First-principles data

HSE predicts that alpha-BaZr(PO4)2 (C2/m) has a computed Eg of 6.17 eV.
HSE predicts that HgCsPo (#71) has a computed minimum vertical gap between the valence and conduction bands of 0.20 eV and a computed SOC-corrected band gap of 0.00 eV.